DFT results

compound; symmetry; functional; volume [Å³/atom]
ZrAg₃S₄ (zirconium silver sulfide); P4̄3m; r²SCAN; 28.3